Calculated properties

r2SCAN predicts that As4MgRh6 in No. 187 has a ratio of the second-greatest to the greatest of the three principal plasma energies of 0.95, a share of sunlight that a flat surface absorbs of 48 %, a transmittance of daylight through a film 10 nm thick of 25 %, a plasmonic quality −ε1/ε2 at 633 nm of 0.00, a reflectance at 633 nm of 47 % and a contrast of the reflectance between polarisations at 633 nm of 3 points. r2SCAN predicts that HfNi12Zn3 in No. 229 has a ratio of the second-greatest to the greatest of the three principal plasma energies of 1, a share of sunlight that a flat surface absorbs of 35 %, a transmittance of daylight through a film 10 nm thick of 18 %, a plasmonic quality −ε1/ε2 at 633 nm of 0.37, a reflectance at 633 nm of 66 % and a contrast of the reflectance between polarisations at 633 nm of 0 points. r2SCAN predicts that L21 AlCo2Mn has a ratio of the second-greatest to the greatest of the three principal plasma energies of 1, a share of sunlight that a flat surface absorbs of 49 %, a transmittance of daylight through a film 10 nm thick of 23 %, a plasmonic quality −ε1/ε2 at 532 nm of 0.00, a reflectance at 532 nm of 48 % and a contrast of the reflectance between polarisations at 532 nm of 0 points. r2SCAN gives Rh2SiSn in No. 59 a ratio of the second-greatest to the greatest of the three principal plasma energies of 0.92, a share of sunlight that a flat surface absorbs of 45 %, a transmittance of daylight through a film 10 nm thick of 33 %, a plasmonic quality −ε1/ε2 at 633 nm of 0.08, a reflectance at 633 nm of 50 % and a contrast of the reflectance between polarisations at 633 nm of 33 points. r2SCAN gives Ti3Tc in Immm a ratio of the second-greatest to the greatest of the three principal plasma energies of 0.76, a share of sunlight that a flat surface absorbs of 43 %, a transmittance of daylight through a film 200 nm thick of 0.00 %, a plasmonic quality −ε1/ε2 at 555 nm of 0.00, a reflectance at 555 nm of 53 % and a contrast of the reflectance between polarisations at 555 nm of 5 points. r2SCAN predicts that Nb2S in No. 12 has a ratio of the second-greatest to the greatest of the three principal plasma energies of 0.96, a share of sunlight that a flat surface absorbs of 42 %, a transmittance of daylight through a film 200 nm thick of 0.00 %, a plasmonic quality −ε1/ε2 at 555 nm of 0.00, a reflectance at 555 nm of 53 % and a contrast of the reflectance between polarisations at 555 nm of 3 points. r2SCAN predicts that IrLa3Sn in No. 62 has a ratio of the second-greatest to the greatest of the three principal plasma energies of 0.98, a share of sunlight that a flat surface absorbs of 48 %, a transmittance of daylight through a film 10 nm thick of 29 %, a plasmonic quality −ε1/ε2 at 800 nm of 0.00, a reflectance at 800 nm of 54 % and a contrast of the reflectance between polarisations at 800 nm of 5 points. r2SCAN predicts that CSTi2 MAX phase has a ratio of the second-greatest to the greatest of the three principal plasma energies of 1, a share of sunlight that a flat surface absorbs of 47 %, a transmittance of daylight through a film 10 nm thick of 36 %, a plasmonic quality −ε1/ε2 at 633 nm of 0.00, a reflectance at 633 nm of 51 % and a contrast of the reflectance between polarisations at 633 nm of 5 points. PBEsol predicts that O6Sb3Sr in No. 148 (wavelength: 633, thickness: 10) (remark: only rough, in a semimetal) has a ratio of the second-greatest to the greatest of the three principal plasma energies of 0.42. r2SCAN gives ErH6Ni5 in No. 156 a ratio of the second-greatest to the greatest of the three principal plasma energies of 0.65, a share of sunlight that a flat surface absorbs of 46 %, a transmittance of daylight through a film 10 nm thick of 50 %, a plasmonic quality −ε1/ε2 at 633 nm of 0.42, a reflectance at 633 nm of 51 % and a contrast of the reflectance between polarisations at 633 nm of 5 points. r2SCAN predicts that hexagonal Fe3Sn has a ratio of the second-greatest to the greatest of the three principal plasma energies of 0.88, a share of sunlight that a flat surface absorbs of 40 %, a plasmonic quality −ε1/ε2 at 1064 nm of 0.78, a reflectance at 1064 nm of 72 % and a contrast of the reflectance between polarisations at 1064 nm of 4 points. r2SCAN gives inverse perovskite AlCSc3 (remark: only rough, in a semimetal) a ratio of the second-greatest to the greatest of the three principal plasma energies of 1. r2SCAN predicts that Y3Ti2N4 in P-3m1 has a ratio of the second-greatest to the greatest of the three principal plasma energies of 1, a share of sunlight that a flat surface absorbs of 46 %, a transmittance of daylight through a film 10 nm thick of 52 %, a plasmonic quality −ε1/ε2 at 633 nm of 0.68, a reflectance at 633 nm of 62 % and a contrast of the reflectance between polarisations at 633 nm of 2 points. r2SCAN predicts that Fe4Ni5 in No. 139 has a ratio of the second-greatest to the greatest of the three principal plasma energies of 0.95, a share of sunlight that a flat surface absorbs of 34 %, a transmittance of daylight through a film 10 nm thick of 16 %, a plasmonic quality −ε1/ε2 at 633 nm of 0.14, a reflectance at 633 nm of 61 % and a contrast of the reflectance between polarisations at 633 nm of 2 points. r2SCAN gives Au3CsGa2 in No. 62 a ratio of the second-greatest to the greatest of the three principal plasma energies of 0.69, a share of sunlight that a flat surface absorbs of 42 %, a transmittance of daylight through a film 10 nm thick of 28 %, a plasmonic quality −ε1/ε2 at 633 nm of 0.13, a reflectance at 633 nm of 56 % and a contrast of the reflectance between polarisations at 633 nm of 19 points. r2SCAN gives ScTe4Y2 in No. 12 (remark: only rough, in a semimetal) a ratio of the second-greatest to the greatest of the three principal plasma energies of 0.55.